gaseous Co(EtCp)(OH), name: (ethylcyclopentadienyl)(hydroxo)cobalt | ωB97M-V//ωB97X-D3(BJ) | anion relaxation energy (E_relaxed − E_neutral geometry): -0.14 eV
gaseous SnF4(C2H4), name: (ethylene)tetrafluorotin | ωB97M-V//ωB97X-D3(BJ) | energy change of the anion on relaxation from the neutral geometry (anion consists of weakly bound fragments): -1.25 eV